Within r2SCAN, ZnRe2N4 (Imm2) is found to have a computed band gap of 0.1 eV.

Within HSE06, Mg2ZnN2 (I4/mmm) is found to have a computed band gap of 2.5 eV.